Calculated properties

As4CdGe2Sn [I-4, #82]
functional: r²SCAN
E_f: 0.0 eV atom⁻¹

Ge7S5SeTe [R3m, #160]
functional: r²SCAN
remark: doubtful: it relaxed to a cell whose proportions differ from the given one's by over 8%
E_f: -0.1 eV atom⁻¹

F6HgSn [R-3, #148]
functional: AM05
E_f: -2.2 eV atom⁻¹

Ga5Hf3 [Pmmm, #47]
functional: PET-MAD-S 1.6 (machine-learned potential)
E_f: -0.5 eV atom⁻¹

LiHf2N3 [P-3m1]
functional: GGA-PBEsol
E_f: -1.7 eV atom⁻¹

GeTe2Zn [P3m1, #156]
functional: r2SCAN+rVV10
E_f: -0.2 eV atom⁻¹

HfMnPt2 [I4/mmm, #139]
functional: GGA-PBEsol
E_f: -0.7 eV atom⁻¹

PdTiZr [P4/mmm, #123]
functional: GGA-PBEsol
E_f: -0.5 eV atom⁻¹

AlC2MgTi4 [P-6m2, #187]
functional: r²SCAN
E_f: -0.7 eV atom⁻¹

AlIrNbNi [F-43m, #216]
functional: DFT-LDA
E_f: -0.5 eV atom⁻¹

Mg4CdSe5 [R3m]
functional: r2SCAN+SOC
remark: doubtful: it includes the strain energy of another functional's geometry
E_f: -1.3 eV atom⁻¹

Bi2GeSeTe3 [R3m, #160]
functional: HSE
remark: doubtful: it includes the strain energy of another functional's geometry
E_f: -0.2 eV atom⁻¹

HfMg2N4Zr [P2/m, #10]
functional: r²SCAN
E_f: -1.6 eV atom⁻¹

AgBrFr2I5Lu [I4mm, #107]
functional: PET-MAD-S 1.6 (machine-learned potential)
E_f: -1.6 eV atom⁻¹

GeMg2O6Si [R3, #146]
functional: GGA-PBEsol
E_f: -2.6 eV atom⁻¹

HfSe4Zr [C2/m, #12]
functional: DFT-LDA
remark: doubtful: it includes the strain energy of another functional's geometry
E_f: -1.4 eV atom⁻¹

V3Pd2 [I4/mmm]
functional: PBEsol+SOC
remark: doubtful: it includes the strain energy of another functional's geometry
E_f: -0.2 eV atom⁻¹

AgAu2In [C2/m, #12]
functional: vdW-DF-C09
remark: doubtful: it includes the strain energy of another functional's geometry
E_f: -0.1 eV atom⁻¹

Ag2InTa [F-43m, #216]
functional: SCAN
E_f: 0.4 eV atom⁻¹

Nb3SnS8 [P-3m1]
functional: optPBE-vdW
E_f: -1.0 eV atom⁻¹

Ca4Nb2O9 [P63/m, #176]
functional: r²SCAN
E_f: -3.2 eV atom⁻¹

Na4HgP2 [R-3m]
functional: PBEsol+D3(BJ)
E_f: -0.3 eV atom⁻¹

AuCuMg4 [I422, #97]
functional: GGA-PBEsol
E_f: -0.3 eV atom⁻¹

AgKRbSb [Ama2, #40]
functional: vdW-DF-cx
E_f: -0.4 eV atom⁻¹